Simulation summary

[HSE06 ΔSCF on r²SCAN+rVV10 geometries] pristine monoclinic HfO₂(001), surface Hf atom (bonded to 4 O and 2 H; 0.9 Å below the adsorbate-free surface's top heavy atom) beside reacted SiH3(NiPr2) (split into C6H16NSi (on Hf and O) and H (on Hf)), adsorption density 0.95 nm⁻² (remark: its lab check passed, but had no case like this; the surface is metastable, as it has a lower form; other products may be lower; less sure for a transition metal in a compound): Hf 4f7/2 CLS relative to the substrate component = -0.13 eV
[r²SCAN ΔSCF on r²SCAN+rVV10 geometries] trimethylsilylated α-cristobalite SiO₂(101) (2.4 OSiMe3/nm², 2.4 OH/nm²), Hf atom (in a molecule with no bond to the surface; bonded to 4 N) of intact adsorbed Hf(NEt2)4, adsorption density 0.61 nm⁻² (remark: not checked against measurements; one of several forms of this termination; less sure for a transition metal in a compound): core-level Hf 4f7/2 binding-energy shift (relative to Hf bonded to 4 N in gaseous Hf(NEt2)4) = -0.60 eV, initial-state part of the Hf 4f7/2 shift (relative to Hf bonded to 4 N in gaseous Hf(NEt2)4) = -0.08 eV, final-state (screening) part of the Hf 4f7/2 shift (relative to Hf bonded to 4 N in gaseous Hf(NEt2)4) = -0.52 eV